Simulation summary

film of Ni2In on InAlAs2(001) by r2SCAN → interface energy 0.50 J/m²
VSi2 on diamond(001) by r2SCAN → interface energy 4.47 J/m²